scheelite-type strontium molybdate(VI) [I41/a], point defect H_O, with 12.5% hydrogen | LDA | calculated width of the largest electronic gap close to EF: 3.186 eV | calculated E_gap (HOMO-LUMO): 0.326 eV
ordered LiBa0.5Ca0.5P [P-3m1], point defect Cs_Ba, sublattice concentration 1/4 | HSE06 | calculated width of the largest electronic gap close to EF: 1.470 eV | calculated E_gap (HOMO-LUMO): 0.000 eV
Rb2BaSn2Se4 [C2/m], point defect Sb_Se (6-fold site), sublattice concentration 1/12 | HSE06 | calculated width of the largest electronic gap close to EF: 0.787 eV | calculated E_gap (HOMO-LUMO): 0.000 eV
Bi2Se2ClI [P3m1], Ge substituting for Bi (6-fold site), 1 in 8 | HSE06+D3(BJ) (remark: doubtful) | calculated width of the largest electronic gap close to EF: 0.741 eV